- monoclinic Ac5Rh2O12 [C2/m, no. 12], Va_O^0, O-rich: r²SCAN formation energy 2.55 eV
- tetragonal copper selenophosphate [I-42m, no. 121], (112) surface: r2SCAN+rVV10 (remark: may be polar) surface energy 0.53 J/m²
- tetragonal BaSrLa6Sc4Mg4Ge8H6 [P4mm, no. 99]: r²SCAN magnetic moment 0.00 μB per atom
- orthorhombic PrOs2 [Ama2, no. 40], (011) surface: r2SCAN+rVV10 surface energy 2.02 J/m²
- monoclinic Mg2Zr3N5 [C2/m, no. 12], (40-3) surface: r²SCAN surface energy 1.34 J/m²
- orthorhombic HfGe7O16 [Fmmm, no. 69]: r²SCAN density 6.71 g/cm³, energy above competing phases 57 meV/atom, cohesive energy 5.30 eV/atom
- orthorhombic CaY2Sb3 [Immm, no. 71], compare: mixture: BEEF-vdW against the same mixture relaxed again energy in BEEF-vdW above the mixture of its competing phases 60 meV per atom
- LaZnSnO [P4/nmm]: PBEsol density 6.66 g/cm³, energy above competing phases 39 meV/atom, states at Fermi level 0.18 per eV per atom